DFT results

- Eu2SiS4 [P21/m]: r²SCAN+U, with Eu²⁺ and U = 5 eV position of the lowest unoccupied 4f level (r2SCAN+U) 10.6 eV, position of the highest occupied 4f level (r2SCAN+U) 0.4 eV
- europium(II) telluride [P63/mmc]: r²SCAN+U, with Eu²⁺ and U = 5 eV position of the lowest unoccupied 4f level (r2SCAN+U) 9.2 eV, position of the highest occupied 4f level (r2SCAN+U) -1.2 eV
- EuSO4 [I41/amd]: r²SCAN+U, with Eu²⁺ and U = 5 eV position of the lowest unoccupied 4f level (r2SCAN+U) 13.4 eV, position of the highest occupied 4f level (r2SCAN+U) 2.6 eV
- EuO4SiSr [P-3m1]: r²SCAN+U, with Eu²⁺ and U = 5 eV position of the lowest unoccupied 4f level (r2SCAN+U) 12.1 eV, position of the highest occupied 4f level (r2SCAN+U) 1.6 eV